Crystal; Symmetry; System; Theory; Remark; Result
an extra Rh atom in amorphous Si3N4; -; charge +3, Fermi level at mid-gap, mean over cells' lowest sites; r2SCAN; "not checked against measurements; a learned potential made the glass; charge or spin leaves the guest in some cells; the guest binds to a flaw of the glass in some cells"; "dissolution energy relative to bulk Rh 5.57 eV; solution energy referenced to the isolated Rh atom 0.16 eV"
Al2SiO5 with an amorphous structure; -; one N2 molecule, most stable site in a single supercell, center 2.6 Å from the nearest unperturbed host atom, shortest guest–host distance d(N–O) = 2.67 Å; rev-vdW-DF2 on r2SCAN+rVV10 geometries; "not checked against measurements; a learned potential made the glass"; incorporation energy relative to the isolated gas species (negative if bound) 0.20 eV
cubic elemental rhodium; No. 225; Br_i center, lowest-energy site, Br coordinated by 6 Rh, Br from HBr with H2 released; PBEsol on rescaled r2SCAN geometries; "not checked against measurements; the small cell strains the interstitial, raising its energy"; "solution energy without ZPE correction 7.66 eV; solution energy including r2SCAN zero-point energy 7.69 eV"
cubic elemental tantalum; No. 229; Mo_Ta center; r2SCAN; not checked against measurements; dissolution energy of Mo, referenced to bulk Mo -0.39 eV
Ni3Al; Pm-3m; O trapped at a vacancy of Al, O next to 4 Ni and 1 Al, including the vacancy's formation, O taken from O2 gas, removed Al referred to the pure element; r2SCAN; "not checked against measurements; run without spin, though r2SCAN would give the crystal moments"; "solution energy without ZPE correction 2.32 eV; solution energy E_sol including zero-point energy 2.36 eV"
orthorhombic titanium disilicide; No. 70; Nb_i center; r2SCAN; "not checked against measurements; a lower, disordered structure isn't counted; it pushes an atom of Ti off its site"; dissolution energy of Nb, referenced to bulk Nb 2.55 eV
amorphous Ti47N33O20 with one added Mo atom; -; atom relaxed after insertion at the largest voids, unweighted mean over sites; PBEsol on r2SCAN geometries; "not checked against measurements; a learned potential made the glass; the glass settled further at some sites"; dissolution energy relative to bulk Mo 0.97 eV
OH-containing amorphous SiO2 (OH/Si molar ratio 1/6, cell composition Si36O75H6); -; one H2O molecule, most stable site in a single supercell, center 2.45 Å from the nearest unperturbed host atom, shortest guest–host distance d(O–H) = 1.73 Å; r2SCAN+rVV10; "not checked against measurements; the glass is a bond-switching model"; "incorporation energy relative to the isolated gas species (negative if bound) -0.75 eV; zero-point energy (ZPE) contribution to the energy of solution 0.09 eV"
B- and P-doped silica glass with B:P:Si = 3:2:14 (simulated as Si28B6P4O75); -; one CH4 molecule, most stable site in a single supercell, center 2.93 Å from the nearest unperturbed host atom, shortest guest–host distance d(H–O) = 2.55 Å; r2SCAN on r2SCAN+rVV10 geometries; "not checked against measurements; the glass is a bond-switching model"; incorporation energy relative to the isolated gas species (negative if bound) -0.04 eV
amorphous SiO2 with one added Fe atom; -; q = 0, ensemble mean over amorphous models, lowest-energy site in each; DD-PBE0 on r2SCAN geometries; "not checked against measurements; a learned potential made the glass"; solution energy referenced to the isolated Fe atom -0.63 eV
SiO2 with an amorphous structure; -; one Cl2 molecule, most stable site in a single supercell, center 3 Å from the nearest unperturbed host atom, shortest guest–host distance d(Cl–O) = 2.80 Å; PBE0-D3(BJ) on r2SCAN+rVV10 geometries; "not checked against measurements; a learned potential made the glass"; incorporation energy relative to the isolated gas species (negative if bound) -0.37 eV
IrO2; P42/mnm; interstitial F, most stable site, F next to 2 Ir and 6 O, F taken from F2 gas; r2SCAN+rVV10 on rescaled r2SCAN geometries; not checked against measurements; "solution energy without ZPE correction 1.69 eV; solution energy including r2SCAN zero-point energy 1.73 eV"